DFT results

We ran r2SCAN on Ca3La3Au4 (Amm2) and found that its T_lum (film thickness 10 nm) is 41 %, its hyperbolic window width is 0.00 eV and its average interband ε₂ between 800 and 2500 nm is 43.